DFT results

Crystal & System & Method & Remark & Gibbs energy of reaction at 25 °C [kJ/mol] \\
\hline
process HCl + Cd(OH)(TeH)(H$_{2}$O)$_{2}$ → CdCl(OH)(H$_{2}$O)$_{2}$ + TeH$_{2}$ in the aqueous phase & undissociated species, c = 1 mol/L, pure H2O as implicit solvent only & r2SCAN-D4/SMD//B3LYP-D4 & checked against only a few measurements & -12.5 \\